{"compound": "cubic Y2O3", "space_group": "Ia-3", "system": "Ca on Y's site next to N on O's site, charge -1, spin 1/2, on the Y site with 6 O at a mean 2.28 Å, about C1 symmetry, nucleus: Y with 5 O at 2.25 to 2.37 Å and 1 N at 2.30 Å, 2.3 Å from the atom with the most spin", "method": "PBEsol on HSE06 geometries", "N↑ − N↓ in the atom's Voronoi cell [electrons]": -0.003}